First-principles data

Task: estimate the r2SCAN+rVV10 result for Li2CN2(100) on top of Sr2Sn(001).
Answer: work of separation per unit area 0.712 J m⁻², minimum atom–atom distance between film and substrate 2.53 angstrom and interfacial dipole energy -0.404 eV

Task: estimate the r2SCAN+rVV10 result for Rb2O(111) on top of RhF3(01-12), coincidence cell 2.
Answer: work of separation per unit area 1.36 J m⁻², minimum atom–atom distance between film and substrate 2.64 angstrom and interfacial dipole energy -5.97 eV

Q: What does r2SCAN+rVV10 give for MgI2(0001) on top of SrZn2As2(0001)?
A: The work of separation per unit area is 0.302 J m⁻², the minimum atom–atom distance between film and substrate is 3.17 angstrom and the interfacial dipole energy is -0.996 eV.

Task: estimate the r2SCAN+rVV10 result for rhombohedral GeTe(11-20) on top of Li3TaO4(001).
Answer: work of separation per unit area 0.508 J m⁻², minimum atom–atom distance between film and substrate 1.90 angstrom and interfacial dipole energy 1.09 eV

Task: estimate the r2SCAN+rVV10 result for PrMg(110) on top of CoAl2O4(110) (remark: this method failed a lab check: work of separation).
Answer: work of separation per unit area 2.22 J m⁻²

Q: What does r2SCAN+rVV10 give for P-3m1 MgO2H2(0001) on R-3c Al2O3(0001)?
A: The work of separation per unit area is 1.23 J m⁻², the minimum atom–atom distance between film and substrate is 1.68 angstrom and the interfacial dipole energy is -3.93 eV.

Q: What does r2SCAN+rVV10 give for MoSe2(0001) on top of LaCuOSe(100)?
A: The work of separation per unit area is 0.448 J m⁻², the minimum atom–atom distance between film and substrate is 3.24 angstrom and the interfacial dipole energy is 0.444 eV.

Task: estimate the HSE06 with r2SCAN's spin-orbit shift result for monolayer WSSe stacked on monolayer SnSe2 (remark: unreliable, as it has next to no gap).
Answer: calculated bandgap of the bottom layer 1.45 eV and calculated bandgap of the top layer 1.90 eV

Q: What does r2SCAN+rVV10 with HSE06 band edges give for the CoSi(110)/AlSb(110) interface (remark: this method failed a lab check: a barrier's change between two metals on one substrate)?
A: The n-type SBH is 0.898 eV and the p-type SBH is 0.656 eV.

Q: What does r2SCAN+rVV10 give for P-3m1 BaMg2P2(0001) on P63/mmc MoSe2(0001), fit 2?
A: The work of separation per unit area is 0.436 J m⁻², the minimum atom–atom distance between film and substrate is 2.84 angstrom and the interfacial dipole energy is -0.306 eV.

Q: What does HSE06 with spin–orbit coupling give for the junction between ZnO and MgZnO (Mg content 31.25%), strained to GaN (10−10) (remark: this method failed a lab check: barrier for holes)?
A: The valence band lineup (first layer measured from the second layer) is 0.265 eV.

Task: estimate the r2SCAN+rVV10 result for monolayer CdBr2 stacked on monolayer SbI3.
Answer: binding energy between the layers 9.17 meV Å⁻², vdW gap width 3.67 angstrom and interface dipole potential step -0.0136 eV

Q: What does r2SCAN+rVV10 give for P21/m ZrTe3(001) on Fd-3m ZnAl2O4(110) (remark: this method failed a lab check: work of separation)?
A: The work of separation per unit area is 0.445 J m⁻².

Q: What does r2SCAN+rVV10 give for Fm-3m Al(100) on I41/amd ScVO4(101)?
A: The minimum atom–atom distance between film and substrate is 1.85 angstrom and the interfacial dipole energy is 0.745 eV.

Q: What does r2SCAN+rVV10 give for LiPd(0001) on top of Pa(110)?
A: The work of separation per unit area is 3.75 J m⁻², the minimum atom–atom distance between film and substrate is 2.65 angstrom and the work function of the film minus that of the substrate is 1.61 eV.

Task: estimate the r2SCAN+rVV10 with HSE06 band edges result for YOBr on HfNI (remark: this method failed a lab check: barrier for holes).
Answer: valence band lineup (bottom layer measured from the top layer) 2.81 eV

Task: estimate the r2SCAN+rVV10 result for Au(110) on top of SrF2(111), coincidence cell 3 (remark: this method failed a lab check: work of separation).
Answer: work of separation per unit area 0.458 J m⁻²

Q: What does r2SCAN+rVV10 give for Ag(111) on top of Sr3V2O8(0001) (remark: this method failed a lab check: work of separation)?
A: The work of separation per unit area is 0.555 J m⁻².

Task: estimate the r2SCAN+rVV10 result for IrSi(010) on top of NbBO4(100) (remark: this method failed a lab check: work of separation).
Answer: work of separation per unit area 1.73 J m⁻²

Task: estimate the r2SCAN+rVV10 with HSE06 band edges result for Fmmm Rb2P3(111) on F-43m ZnTe(110).
Answer: valence band lineup (film measured from the substrate) 0.740 eV and conduction band lineup (film measured from the substrate) 0.0622 eV

Task: estimate the r2SCAN+rVV10 result for RbLuO2(0001) on top of YPO4(100).
Answer: work of separation per unit area 0.315 J m⁻², minimum atom–atom distance between film and substrate 3.08 angstrom and interfacial dipole energy -0.671 eV

Task: estimate the r2SCAN+rVV10 with HSE06 band edges result for the Au(100)/CuScO2(10-10) interface (remark: this method failed a lab check: a barrier's change between two metals on one substrate).
Answer: n-type SBH 2.35 eV and p-type SBH 1.31 eV

Task: estimate the r2SCAN+rVV10 with HSE06 band edges result for Cm InGa3N4(010) [wurtzite (11-20)] on Fddd Ag2SO4(001).
Answer: valence band lineup (film measured from the substrate) 0.997 eV and conduction band lineup (film measured from the substrate) 0.0220 eV

Q: What does r2SCAN with HSE06 band edges give for Sm on CdSe(000-1) (remark: this method failed a lab check: a barrier's change between two contacts on one III–V crystal; this method failed a lab check: a barrier's change between two nitrides or other such compounds on Si or Ge; 4f levels left out)?
A: The n-type SBH is -0.593 eV and the p-type SBH is 2.01 eV.